TiMo2Mn (F-43m) | MACE-MPA-0 (machine-learned potential) | bulk elastic modulus: 211 GPa
ZnMg4Se2Te3 (I-4m2) | DFT-PBEsol | bulk elastic modulus: 43 GPa